First-principles data

Calculations on ordered Hf0.5Zr2Ti0.5Si2 (201) (#83) with r²SCAN yield an E_vac − EF of 4.09 eV.

Calculations on the (301) surface of lautite (CuAsS) (Pnma) with PBEsol yield an E_vac − EF of 4.95 eV.

With r²SCAN, we obtain for Pd3Sc5 (11-22) (#193) an E_vac − EF of 3.40 eV.

Calculations on the (111) surface of RuIrO4 (Cmmm) with r²SCAN yield an E_vac − EF of 5.33 eV.